{"compound": "Hg4 S1 Se2 Te1", "space_group": "No. 160", "method": "PET-OMat-S (machine-learned potential)", "cell volume per atom [A^3/atom]": 31.3}